DFT results

Calculations on Ca_Mg in MgSc2In (Fm-3m) (1 in 8) with hybrid DFT (HSE06) yield a density of states within about 0.4 eV of the Fermi energy of 0.630 states/eV per atom.

Calculations on V_Ge (q = 0) (next to 2 C) in Ge3C2 (Imm2) (30-atom cell) with HSE03 yield a density of states within about 0.4 eV of the Fermi energy of 0.127 states/eV per atom.

Calculations on V_In (q = 0) in Ca3PdIn3Ge2 (P31m) (27-atom cell) with DFT (r2SCAN) yield a density of states within about 0.4 eV of the Fermi energy of 0.388 states/eV per atom.

Calculations on V_Pd (q = 0) (site 5 of 5) in ZrPd14Bi (P4/mmm) (32-atom cell) with r²SCAN+SOC yield a density of states within about 0.4 eV of the Fermi energy of 0.900 states/eV per atom.

With DFT (PBEsol), we obtain for V_Sb (q = 0) (9-fold site) in Zr2GaSb3 (P-4m2) (24-atom cell) a density of states within about 0.4 eV of the Fermi energy of 0.479 states/eV per atom.

With DFT (r2SCAN), we obtain for Ni_Pt in Nb2Mn3Pt (R-3m) (1 in 4) a density of states within about 0.4 eV of the Fermi energy of 0.937 states/eV per atom.

With DFT (LDA), we obtain for W_Sc in rock-salt scandium monosulphide (Fm-3m) (1 in 16) a density of states within about 0.4 eV of the Fermi energy of 0.550 states/eV per atom.

With hybrid DFT (HSE06), we obtain for silver gallium ditelluride (R3m) (remark: doubtful: the average over energy may be far from the value at the Fermi level itself, and can even change the other way) a density of states within about 0.4 eV of the Fermi energy of 0.132 states/eV per atom.

Calculations on HfPd2Au (P4/mmm) with DFT (PBEsol) yield a density of states within about 0.4 eV of the Fermi energy of 0.334 states/eV per atom.

With DFT (LDA), we obtain for Si_Nb (q = 0) in NbWGeSi3 (P4mm) (24-atom cell) a density of states within about 0.4 eV of the Fermi energy of 0.331 states/eV per atom.

With DFT (PBEsol), we obtain for Y2Fe3Si (P6_3/mmc) a density of states within about 0.4 eV of the Fermi energy of 0.875 states/eV per atom, an electron spin polarization in an energy window around EF of -20.58 %, a Hill shear modulus of 65.28 GPa, a VRH-averaged elastic modulus E of 167.3 GPa, a stiffness matrix element C11 of 237.3 GPa and a stiffness matrix element C12 of 88.12 GPa.

With TM, we obtain for Sb_As (site 2 of 2) in La8As5P (I-4) (20% Sb) a density of states within about 0.4 eV of the Fermi energy of 0.801 states/eV per atom.